optB86b-vdW run on LuThSe4 (P4mm) finished: ρ_calc = 8.47 g cm⁻³, energy relative to competing phases = 150 meV per atom, Fermi-level density of states = 0.34 per eV per atom
DFT (r2SCAN) run on CsP2 (P21/m) finished: ρ_calc = 2.87 g cm⁻³, energy relative to competing phases = 71 meV per atom, E_coh = 2.99 eV atom⁻¹, Fermi-level density of states = 0.20 per eV per atom